| Formula | Symmetry | Case | Theory | Remark | Result |
|---|---|---|---|---|---|
| Ta2Ni2GeSi | Pmc21 | Ga substituting for Si, 1 in 4 | r²SCAN | - | DOS within ~0.4 eV of EF 0.551 states/eV per atom |
| CoPdAu2In | P3m1 | Ag substituting for In, 1 in 6 | r²SCAN | - | DOS within ~0.4 eV of EF 0.448 states/eV per atom; net magnetic moment of the simulation cell (spin only) 0.007 Bohr magnetons; maximum local spin moment 2.143 Bohr magnetons; spin polarization P close to the Fermi level 0.18 % |
| CoGaNiSc | F-43m, #216 | - | HSE06 | - | DOS within ~0.4 eV of EF 0.307 states/eV per atom; spin polarization P close to the Fermi level 26.19 %; maximum local spin moment 1.596 Bohr magnetons |
| TaPt4Zn3 | P4/mmm | Ga substituting for Zn (site 2 of 2), 8.33% Ga | r²SCAN | - | DOS within ~0.4 eV of EF 0.320 states/eV per atom |
| Cu9Zn2Zr | C2/m, #12 | neutral Zn-on-Cu antisite (Zn_Cu) (site 3 of 3), simulation box of 36 atoms | r²SCAN | - | DOS within ~0.4 eV of EF 0.450 states/eV per atom |
| ScRhNi2B | P4/mmm | - | HSE12 | - | DOS within ~0.4 eV of EF 0.399 states/eV per atom |
| AgAu3La2Si4 | P-4m2, #115 | neutral O interstitial defect (O_i), simulation box of 30 atoms | r²SCAN | - | DOS within ~0.4 eV of EF 0.308 states/eV per atom |
| CrB-type SiZr | - | Pt substitutional on Si (Pt_Si), site fraction 1/12 | HISS | - | DOS within ~0.4 eV of EF 0.334 states/eV per atom |
| Al5IrTi | P4/mmm, #123 | Ru substitutional on Ir (Ru_Ir), site fraction 1/4 | HISS | - | DOS within ~0.4 eV of EF 0.266 states/eV per atom |
| Ag4Au5Zn4 | P-1, #2 | neutral Au vacancy (V_Au) (next to 8 Au and 4 Zn), simulation box of 26 atoms | r²SCAN | - | DOS within ~0.4 eV of EF 0.299 states/eV per atom |
| ordered FeCo2In0.5Ga0.5 | P4/mmm, #123 | - | r²SCAN | - | DOS within ~0.4 eV of EF 0.575 states/eV per atom; spin polarization P close to the Fermi level -33.92 %; maximum local spin moment 3.024 Bohr magnetons; alloy formation enthalpy from the Fm-3m parent compounds FeCo2Ga and FeCo2In 12.51 meV per atom |
| Mo5Si3 | C2/c, #15 | Hf substitutional on Mo (Hf_Mo) (15-fold site), site fraction 1/20 | SOGGA | - | DOS within ~0.4 eV of EF 0.594 states/eV per atom |
| CoPt3Si4Ti4 | Pm, #6 | neutral Ti-on-Pt antisite (Ti_Pt) (site 3 of 3), simulation box of 24 atoms | PBEsol | - | DOS within ~0.4 eV of EF 0.641 states/eV per atom |
| AsBa4Se2 | P2_1/m, #11 | neutral As vacancy (V_As), simulation box of 28 atoms | HSE06 | - | DOS within ~0.4 eV of EF 0.625 states/eV per atom |
| Al11FeLa | P-1, #2 | - | r²SCAN-L | - | DOS within ~0.4 eV of EF 0.461 states/eV per atom |
| LaRhSb2 | C2/m, #12 | Ni substitutional on Rh (Ni_Rh), site fraction 1/8 | SCAN+rVV10 | - | DOS within ~0.4 eV of EF 0.601 states/eV per atom |
| C15 Rh2Yb | - | neutral Yb vacancy (V_Yb), simulation box of 24 atoms | r²SCAN+SOC | 4f moments left out | DOS within ~0.4 eV of EF 1.026 states/eV per atom; maximum local spin moment 0.201 Bohr magnetons; maximum magnitude of the site-projected orbital moment 0.027 Bohr magnetons |
| L12-ordered Au3Cu | - | Rh substitutional on Cu (Rh_Cu), site fraction 1/8 | r²SCAN | - | DOS within ~0.4 eV of EF 0.329 states/eV per atom |
| PtS2SnTe2 | P3m1, #156 | - | HSE06+D3(BJ) | - | DOS within ~0.4 eV of EF 0.203 states/eV per atom; G_VRH 16.70 GPa; VRH Young's modulus 44.67 GPa; c11 102.2 GPa; c12 62.19 GPa; c13 36.87 GPa |
| GaOSc3 | P6_3/mmc, #194 | neutral Ga vacancy (V_Ga), simulation box of 30 atoms | vdW-DF3-opt2 | - | DOS within ~0.4 eV of EF 0.969 states/eV per atom |
| Ti2Ta5Nb | I4/mmm | neutral Ta-on-Nb antisite, 32-atom cell | HSE12s | - | DOS within ~0.4 eV of EF 1.265 states/eV per atom |
| Si3Te4 | C2/m, #12 | - | LDA | - | DOS within ~0.4 eV of EF 0.343 states/eV per atom |
| Mo3S3Se5V | P3m1, #156 | Al substitutional on Mo (Al_Mo) (site 1 of 3), site fraction 1/9 | rVV10 | - | DOS within ~0.4 eV of EF 0.408 states/eV per atom; spin polarization P close to the Fermi level -12.90 %; net magnetic moment of the simulation cell (spin only) 2.081 Bohr magnetons; maximum local spin moment 0.767 Bohr magnetons |
| Sc3AuO | I4/mcm | - | HSE06 | - | DOS within ~0.4 eV of EF 0.208 states/eV per atom |